With DFT (r2SCAN), we obtain for Ni2AuGa in Fm-3m a density of 12.25 g/cm³, a mean distance to the nearest neighbour of 2.567 Å, a lattice constant a of 5.927 Å and a mean distance from the Ga site to its 8 nearest neighbours of 2.567 Å.
Calculations on tetragonal Rb4OSe in P4/mmm with r²SCAN+D4 yield a static permittivity of 11.